Computed values

When a Pca2_1 ZrO2 (010) slab in vacuum (8 cation layers) (polar c axis, bare surfaces) is calculated with r2SCAN+rVV10 (remark: this method missed its lab check), the cation interlayer relaxation Δd_1,2 vs. bulk (counted from the surface inward, top and bottom averaged) is -3.5 %, the cation interlayer relaxation Δd_2,3 vs. bulk (counted from the surface inward, top and bottom averaged) is 0.3 %, the cation interlayer relaxation Δd_3,4 vs. bulk (counted from the surface inward, top and bottom averaged) is -0.5 % and the cation interlayer relaxation Δd_4,5 vs. bulk (counted from the surface inward, top and bottom averaged) is 0.1 %.